1. RuCl3/RuAl(110) with mixed Al/Ru termination: detailed balance with unit sticking on RPBE//rev-vdW-DF2 (remark: the same calculation in rev-vdW-DF2 missed its lab check on binding energies; some starts fell apart, so it may be short-lived) log10 of the desorption rate constant in s⁻¹ at 200 °C -13.8, log10 of the desorption rate constant in s⁻¹ at 300 °C -8.2, log10 of the desorption rate constant in s⁻¹ at 400 °C -4.2
2. low-density amorphous structure of InGaZnO4 at 4.75 grams per cubic centimetre, O atom (neighbours Ga at 1.87 Å (which has 4 O), In at 2.07 Å (5 O), In at 2.24 Å (6 O); 1.81 Å from the defect) at an O vacancy (charge +2; the missing O was bonded to 2 In and 1 Ga; nearest metals Ga at 2.1 Å, In at 2.3 Å, In at 3.2 Å, In at 3.2 Å and Zn at 4.0 Å), 1 eV broadening, energies calibrated against the measured ZnO peak: r2SCAN with a full core hole (remark: such values missed their lab check; a learned potential made the glass; includes a lasting rearrangement of the glass) leading-edge position of the O K-edge XAS at σ_abs = 0.25 Mb 531.53 eV, center of mass of the O K-edge XAS spectrum between 528 and 548 eV 538.47 eV, X-ray absorption peak energy E_p (O K edge, 1st of 4 peaks) 533.0 eV, position of the 2nd of 4 oxygen K-edge absorption peaks 535.3 eV, O K-edge absorption peak energy (3rd of 4 peaks) 538.2 eV, O K-edge XANES peak energy (peak 4 of 4) 546.6 eV
3. Ta2N (space group P-31m), In migration by the vacancy mechanism, on Ta's site, paired with a vacancy of Ta: r²SCAN (remark: not checked against measurements; activation energies built on it missed their lab check) barrier to migration parallel to the (001) plane 3.97 eV, E_m (3D), upper bound 4.49 eV, highest saddle-point energy for solute jumps, relative to the most stable solute–vacancy pair 0.94 eV
4. amorphous phase of In-Ga-Zn-O with 2:1:3 cation stoichiometry, Zn atom (bonded to 4 O; 2.96 Å from the defect) at interstitial H (charge -1; as H on metal; nearest metals Ga at 1.6 Å, In at 1.9 Å, Zn at 2.7 Å, Zn at 3.0 Å and Ga at 3.2 Å): LAK on r2SCAN geometries (remark: such values missed their lab check; a learned potential made the glass; usually not the lowest form at this charge; the sign means little, as η is near 1) C_Q(⁶⁷Zn) 10.5 MHz
5. Mn atom dissolved interstitially in amorphous Al2O3, q = 0, mean over supercells: r²SCAN (remark: a learned potential made the glass) Bader charge of manganese (Mn) at the beginning of the diffusion hop 0.51 e, total magnetization at the starting point of the migration path 4.5 Bohr magnetons, nearest-neighbour distance of Mn in the initial state of migration 2.01 angstrom, initial-state strain energy of the glass matrix for migration 3.00 eV
6. O interstitial near the amorphous HfO2/amorphous In2O3 interface, located 2.4 Å from interface 1 within a-HfO2, at q = +2 bonded to 1 Hf + 2 O, at q = -2 bonded to 2 Hf + 2 In: TASK (remark: one site in one model; one charge is only metastable; the glass itself may hold the carrier; the defect moves or rebonds away from this site; its depth differs with its charge; the same calculation in HSE06 missed its lab check) +2/+1 CTL referenced to the VBM of amorphous In2O3 -0.46 eV
7. AsH3/fluorinated rutile-TiO2(110) (F_t 5.2 nm⁻², F_br 5.2 nm⁻²), associative (non-dissociative) adsorption at 0.87 nm⁻²: ωB97M-V//r2SCAN+rVV10 (remark: not checked against measurements; depends on the slab's thickness; the surface is metastable, as it has a lower form) energy of adsorption, negative when adsorption is favorable -0.21 eV
8. surface-fluorinated β-Ga2O3(010), 11.6 F nm⁻², ligand transfer F* + NbCl5 → Cl* + NbFCl4, which hands Cl to a top Ga atom (originally bonded to 3 F and 2 O), lateral cell area of 1.37 nm²: RPBE//r2SCAN+rVV10 (remark: not checked against measurements; the surface is metastable, as it has a lower form) energy of the most strongly bound state found relative to the separated reactants -0.77 eV